Simulation summary

compound & space group & system & functional & remark & result \\
\hline
Sr2SnS3 & C2/m & - & SevenNet-l3i5 (machine-learned potential) & - & highest zone-centre vibration of the computed cell 226.6 cm⁻¹; energy relative to the Immm order 14.32 meV/atom \\
Hf3NbC2Si2 & P3m1 & - & r2SCAN & - & formation energy -0.8 eV/atom \\
Hf3Ta2SbN6 & P3m1 & constrained to the Hf3Ta2WN6 lattice & PBEsol & - & density of states within about 0.4 eV of the Fermi level 0.258 states/eV per atom \\
Zr2Nb3Te4 & Cm & - & PBEsol & - & volume 22 Å³/atom \\
Co4AsP3O4 & Cm & - & evGW0@r²SCAN & - & calculated smallest direct gap 1.489 eV \\
Y2Hf3N4 & P-3m1 & - & PET-OMat-S (machine-learned potential) & without LO-TO splitting & highest zone-center phonon 529 cm-1 \\
IrCu6 & R-3m & -1% [0001] uniaxial strain & PBEsol & - & volume 12 Å³/atom \\
AlB2N3 & C2/m & pressurized to 0.5 GPa & r²SCAN+rVV10 & - & longest distance from N to its first shell of neighbours 1.515 Å; change in volume -1.339 % \\
NaBiHf2O6 & C2/m & on the lattice of NaBiTi2O6 & r2SCAN & - & calculated smallest direct gap 3.227 eV \\
MnRhCu6 & Fmmm & - & PBEsol & - & volume 12 Å³/atom \\
Cs6OSe2 & P-3m1 & on the lattice of Rb6OSe2 & MVS & doubtful & hole mass (harmonic mean over directions) 3.041 m_e \\
Pu2O2Se & P-3m1 & - & HSE06 & doubtful & density of states within about 0.2 eV of the Fermi level 0.028 states/eV per atom; spin polarisation near the Fermi level 100 % \\
ordered Si1.5Ge0.5C3 & Cm & - & GFN1-xTB (tight binding) & - & calculated smallest direct gap 1.648 eV \\
Pd3Se4 & C2/m & - & PET-MAD-S 1.6 (machine-learned potential) & - & volume 20 Å³/atom \\
VPd3 & P63/mmc & (0001)-plane biaxial strain: +1.5% & SevenNet-0 (machine-learned potential) & - & energy relative to the unstrained cell 4.890 meV/atom; mean in-plane stress, positive in tension 3.409 GPa \\
Ga2ZrO5 & Cmcm & - & r2SCAN & - & hole mass (harmonic mean over directions) 1.516 m_e; median energy of the optical transitions 9.425 eV \\